## CoGe₂ (No. 164)
DFT-PBE results
lattice constant a: 3.026 Å
lattice constant c: 5.612 Å
density: 7.620 g/cm³
mean distance to the nearest neighbour: 2.423 Å
shortest distance between two atoms: 2.423 Å
experiment: CoGe2 (face-centered orthorhombic): density 7.5 g/cm³